r2SCAN run on Al at the Σ3 (111)[1-10] symmetric tilt grain boundary in fcc Ir, one solute atom per 0.77 nm² (remark: not checked against measurements) finished: solute energy at the fracture surface, left in place after cleavage, relative to substitutional solution in bulk Ir (negative = segregates) = -0.33 eV